{"compound": "Ag2SiSeTe2", "space_group": "#36", "system": "-0.8% biaxial strain in the (100) plane", "method": "DFT-r2SCAN", "maximum first-shell Si–neighbour separation r_max [angstrom]": 2.473, "ε_⊥ (normal to the (100) plane) [%]": 0.958}